EAM (force field) gives orthorhombic Co5Ni in Cmmm (uniaxial strain ε = +0.8% along [100]) a volume of 11.1 Å³/atom. rVV10 predicts that triclinic C14H10B2Cl4O4 in P-1 has a formation energy of -0.54 eV atom⁻¹.